Within DFT (r2SCAN), tetragonal Ga₅PdHf in P4/mmm is found to have a DOS at E_F of 0.31 per eV per atom.
Within DFT (r2SCAN), Mg2TiRh4In in P4/mmm is found to have a DOS at E_F of 0.24 per eV per atom.
cubic AlCuCoTa in F4̄3m was studied in DFT (r2SCAN), where its DOS at E_F equals 0.054 per eV per atom.
Within DFT (r2SCAN), tetragonal Rh₂WMg in P4/mmm is found to have a DOS at E_F of 0.55 per eV per atom.
orthorhombic In₉Au₂Ca₃ in Immm was studied in DFT (r2SCAN), where its DOS at E_F equals 0.28 per eV per atom.
Pu3PtIn3Ge2 in P-62m was studied in DFT (r2SCAN), where its DOS at E_F equals 0.79 per eV per atom.
orthorhombic Co₂FeMn in Imm2 was studied in DFT (r2SCAN), where its DOS at E_F equals 0.39 per eV per atom.
Y4SnGeTe2 in I-4m2 was studied in r2SCAN+rVV10, where its DOS at E_F equals 0.13 per eV per atom.
Within DFT (r2SCAN), orthorhombic HfPS in Immm is found to have a DOS at E_F of 0.15 per eV per atom.
tetragonal Rh₂NiZr in P4/mmm was studied in DFT (r2SCAN), where its DOS at E_F equals 0.69 per eV per atom.
Within DFT (r2SCAN), orthorhombic GaZnPtRh in Pmmm is found to have a DOS at E_F of 0.21 per eV per atom.
Within DFT (r2SCAN), La3Ni8Cu in R3m is found to have a DOS at E_F of 0.53 per eV per atom.
Within r2SCAN+rVV10, tetragonal Ru₂BaSb₂ in I4/mmm is found to have a DOS at E_F of 0.32 per eV per atom.
Within DFT (r2SCAN), cubic Cu₃Sc in Pm3̄n is found to have a DOS at E_F of 0.047 per eV per atom.
CaRhSn2 in Cmcm was studied in DFT (r2SCAN), where its DOS at E_F equals 0.35 per eV per atom.
hexagonal Ru₃Sc₃GeP₂ in P6̄2m was studied in DFT (r2SCAN), where its DOS at E_F equals 0.27 per eV per atom.
Nb2MoRu in P4/mmm was studied in DFT (r2SCAN), where its DOS at E_F equals 0.35 per eV per atom.
Within r2SCAN+U, monoclinic V₃P₄O₁₄ in P2₁/c is found to have a DOS at E_F of 0.48 per eV per atom.
Within DFT (r2SCAN), hexagonal Al₃MnLa₃Si₂ in P6̄2m is found to have a DOS at E_F of 0.39 per eV per atom.
Within DFT (r2SCAN), hexagonal Al₅Ba in P6/mmm is found to have a DOS at E_F of 0.40 per eV per atom.
Within DFT (r2SCAN), hexagonal Ag₄Mg₆Ca in P6̄m2 is found to have a DOS at E_F of 0.43 per eV per atom.
Within DFT (r2SCAN), orthorhombic PtNiSr₂ in Amm2 is found to have a DOS at E_F of 0.52 per eV per atom.
Ba2AgS2I2 in I4/mmm was studied in r2SCAN+rVV10, where its DOS at E_F equals 0.11 per eV per atom.
Within DFT (r2SCAN), monoclinic Au₅Ta in C2/m is found to have a DOS at E_F of 0.42 per eV per atom.